{"compound": "beryllium selenide (BeSe)", "space_group": "P-3m1", "method": "DD-RSH-CAM", "calculated minimum direct energy gap [eV]": 5.700, "measured": "BeSe (zincblende, F-43m): smallest direct gap = 5.5 eV (direct gap at zone centre)"}